DFT results

- Hg5Mg2Te7 in R-3m: r²SCAN formation energy -0.3 eV/atom